Calculated properties

Q: What does r2SCAN give for Nb2V4N3 in C2, No. 5 (remark: without LO-TO splitting)?
A: The highest-frequency Γ mode without LO–TO splitting is 706 cm-1.

Task: estimate the BLYP result for BaAl2AgGe in I4mm.
Answer: theoretical Eg 0.00 eV

Task: estimate the HSE06 result for CuAl in Cmme (remark: doubtful).
Answer: DOS near EF (about ±0.2 eV) 0.197 states/eV per atom

Task: estimate the r2SCAN result for CsRbSiH6 in F-43m, No. 216.
Answer: theoretical density 2.888 g/cm3, mean nearest-neighbour (NN) spacing 1.914 Å, lattice parameter a 8.343 Å, avg. distance from Cs to its 12 NNs 2.988 Å and avg. distance from Rb to its 12 NNs 2.988 Å